Simulation summary

Task: estimate the PBEsol result for the (11-20) surface plane of rhombohedral Co2Fe2Mn3 (R3m, no. 160) (3.6 Å film) (remark: doubtful).
Answer: workfunction 4.16 eV

Task: estimate the optPBE-vdW result for a (001)-oriented film of AlAu2 (about 11 Å thick, with Cu for the outermost Au).
Answer: DOS within ~0.2 eV of EF 0.283 states/eV per atom

Task: estimate the HSE12s result for the (101) surface of Mg5Ag4Cu (P4/mmm) (12.6 Å film) (remark: doubtful).
Answer: DOS within ~0.2 eV of EF 0.274 states/eV per atom

Task: estimate the HSE06 result for neutral antisite Sn on the Ag sublattice in tetragonal Sn4AgSb5 (I4/mmm, no. 139) (50-atom cell).
Answer: DOS within ~0.4 eV of EF 0.397 states/eV per atom

Task: estimate the r2SCAN result for monoclinic AlCoLa (P21/c, no. 14).
Answer: lattice constant a 6.117 angstrom, lattice constant b 6.096 angstrom, c-axis length 8.738 angstrom, mass per unit volume 5.910 g/cc, nearest-neighbor distance averaged over all atoms 2.397 angstrom and lattice parameter β (conventional cell) 129.2 degrees

Task: estimate the TASK result for the (010) surface of BaO3 (Aea2) (7.1 Å film).
Answer: ionisation energy 4.09 eV

Q: What does HSE06 give for a neutral W vacancy in tetragonal WTa2ZrC4 (I-4m2, no. 119) (32-atom cell, from the pure elements) (remark: doubtful: it includes the strain energy of another functional's geometry)?
A: The formation enthalpy is 2.72 eV.

Task: estimate the TASK result for a free-standing 2D crystal of Mo3Ta2S10.
Answer: workfunction 5.93 eV

Task: estimate the PBEsol result for a Pt dopant on an Ir site in D019 Ir3W (1 in 18).
Answer: energy of substitution 0.39 eV

Q: What does r²SCAN+SOC give for the (110) surface of HfIr8 (I4/mmm) (11.6 Å film) (remark: doubtful: it includes the strain energy of another functional's geometry)?
A: The surface formation energy is 2.95 J m-2.

Task: estimate the AM05 result for Pb substituting for Al in RuFeAl2 (Fm-3m) (1 in 16).
Answer: DOS within ~0.4 eV of EF 1.002 states/eV per atom, spin polarisation of the electronic states near the Fermi level -62.64 % and highest spin moment of any atom 1.184 Bohr magnetons

Task: estimate the HSE06 result for the (10-10) surface of Pt2NiAl4 (R-3m) (4.8 Å film).
Answer: DOS within ~0.2 eV of EF 0.315 states/eV per atom

Q: What does PBEsol give for trigonal Ga2Au2CaSr (P-3m1, no. 164)?
A: The bulk elastic modulus is 61 GPa.

Q: What does HSE06 give for the (100) surface plane of tetragonal RhRuSrP2 (I-4m2, no. 119) (7.9 Å film) (remark: doubtful: it includes the strain energy of another functional's geometry)?
A: The surface formation energy is 1.42 J m-2.

Task: estimate the r2SCAN result for cubic FeMnTi2 (Fm-3m, no. 225) (remark: doubtful).
Answer: DOS within ~0.2 eV of EF 0.636 states/eV per atom, ⟨vF⟩ 4.042 10⁵ m/s, spin polarisation of the electronic states near the Fermi level -66.04 % and highest spin moment of any atom 1.013 Bohr magnetons

Task: estimate the r²SCAN+SOC result for the (110) surface of Ta8Au (I4/mmm) (20.4 Å film) (remark: doubtful: it includes the strain energy of another functional's geometry).
Answer: surface formation energy 3.03 J m-2

Task: estimate the PBEsol+D3 result for the (110) surface plane of orthorhombic LiSb3O4Cl2 (Amm2, no. 38) (7.5 Å film).
Answer: electron affinity χ 3.33 eV

Task: estimate the HSE06 result for a neutral Ba interstitial in trigonal WMnBaO6 (P312, no. 149) (27-atom cell, from the pure elements).
Answer: formation enthalpy -2.56 eV

Q: What does MACE-MPA-0 (machine-learned potential) give for a neutral O vacancy (next to 4 Zn) in rhombohedral SnZn3CdO6 (R3m, no. 160) (33-atom cell, from the pure elements)?
A: The formation enthalpy is 2.65 eV.

Q: What does r2SCAN give for neutral antisite Sr on the La sublattice (site 1 of 2) in rhombohedral ZrLa2SrO6 (R3, no. 146) (70-atom cell)?
A: The average outward relaxation of the first-neighbor shell around the defect is 0.086 angstrom and the largest displacement magnitude among host-lattice atoms is 0.089 angstrom.

Q: What does vdW-DF2 give for a Te dopant on an As site (site 1 of 2) in triclinic Sc6P2As3Sb (P-1, no. 2) (1 in 9) (remark: doubtful: it includes the strain energy of another functional's geometry)?
A: The energy of substitution is 0.52 eV.

Q: What does TM give for a neutral O vacancy (site 2 of 6) in monoclinic ZrSc3O6 (P21/m, no. 11) (40-atom cell)?
A: The DOS within ~0.4 eV of EF is 0.117 states/eV per atom.

Task: estimate the MS-B86bl result for the (110) surface plane of tetragonal Pd2Cr3 (I4/mmm, no. 139) (7.8 Å film) (remark: doubtful: the cells may be in different spin or electronic states, so their differences needn't come from the stated change).
Answer: workfunction 4.66 eV

Task: estimate the TASK result for a free-standing 2D crystal of monoclinic HfTeSe4 (C2/m, no. 12) (3 layers).
Answer: computed bandgap 1.32 eV

Task: estimate the PBEsol result for a neutral Ru vacancy in cubic Laves phase Ru2Pu (24-atom cell).
Answer: average outward relaxation of the first-neighbor shell around the defect -0.086 angstrom and largest displacement magnitude among host-lattice atoms 0.089 angstrom

Task: estimate the r²SCAN+D3(BJ) result for AsSe2 (C2/m).
Answer: lattice constant a 15.67 angstrom, lattice constant b 3.846 angstrom and c-axis length 12.05 angstrom

Q: What does HSE06 give for the (001) surface plane of orthorhombic Ni2B (Pnma, no. 62) (9.3 Å film)?
A: The computed bandgap is 0.00 eV.
Measurements on bulk Ni2B (I4/mcm) find a band gap of 0 eV (metallic, no gap).

Q: What does r2SCAN give for tetragonal PtNb2Ti (P42/mmc, no. 131)?
A: The lattice constant a is 5.130 angstrom and the c-axis length is 5.120 angstrom.

Task: estimate the HSE06 result for MgPo (F-43m).
Answer: shear modulus (VRH average) 11.31 GPa, polycrystalline Young's modulus (Hill) 30.35 GPa, single-crystal elastic constant C11 41.22 GPa, single-crystal elastic constant C12 27.25 GPa, single-crystal elastic constant C44 15.63 GPa and polycrystalline Poisson's ratio ν (Hill average) 0.341

Task: estimate the PBEsol result for neutral antisite Co on the Si sublattice in orthorhombic Co5Fe2Si (Pbam, no. 55) (32-atom cell).
Answer: DOS within ~0.4 eV of EF 0.934 states/eV per atom, spin polarisation of the electronic states near the Fermi level -21.85 %, net spin magnetic moment per cell 46.64 Bohr magnetons and highest spin moment of any atom 2.584 Bohr magnetons

Task: estimate the PBEsol result for a Sr dopant on a La site in orthorhombic Ga3Ir4ScLa2 (C222, no. 21) (1 in 6).
Answer: DOS within ~0.4 eV of EF 0.550 states/eV per atom

Task: estimate the PBEsol result for a Sc dopant on a Ti site in L12 Co3Ti (Pm-3m, no. 221) (1 in 8).
Answer: DOS within ~0.4 eV of EF 1.252 states/eV per atom